SG4 predicts that AlB2-type vanadium diboride has an electronic density of states near the Fermi level (within about 0.2 eV) of 0.397 states/eV per atom and an average band velocity magnitude at EF of 4.991 10⁵ m/s.

MACE-MPA-0 (machine-learned potential) predicts that CsKNb₂O₆ (space group R3m) (remark: doubtful: the cell is unstable against strain in DFT) has a c11 of 151.4 GPa, a c12 of 54.51 GPa, a c13 of 25.89 GPa, a c33 of 169.4 GPa and a c44 of 14.48 GPa.

DFT (PBEsol) predicts that RbCrF₆ (space group R3̄) has a calculated VBM–CBM gap of 0.0 eV.

SCAN gives Hf₂Ta₃VC₆ (space group P3̄m1) (remark: doubtful: it includes the strain energy of another functional's geometry) a formation enthalpy of -0.8 eV/atom.

hybrid DFT (HSE06) predicts that YZrPd₂ (space group Amm2) has a calculated VBM–CBM gap of 0.0 eV.

AM05 gives VCu (space group Cmmm) an electronic density of states near the Fermi level (within about 0.2 eV) of 1.097 states/eV per atom and an average band velocity magnitude at EF of 2.716 10⁵ m/s.

rMS-RPBEl predicts that CsRbN₃I (space group P42₁2) has an energy relative to the composition-weighted average of Rb₂N₃I and Cs₂N₃I in their P4/mbm forms of 3.955 meV/atom.

DFT (PBEsol) gives TaWN₂ (space group P6̄) (remark: doubtful) a room-temperature resistivity of 96 μΩ·cm.